Computed values

- Ir adatom on Au(100): r²SCAN+rVV10 (remark: the adatom is metastable, as it's lower once it enters or rearranges the surface; functionals disagree on its spin) closest Au separation at the energetically most favourable adsorption site 2.59 Å, Δz from the clean surface's topmost atom, at the most stable binding site 1.29 Å, net atomic charge from Bader analysis at the most stable site 0.02 e, adatom spin moment magnitude (Hirshfeld) at the preferred adsorption site 1.29 μ_B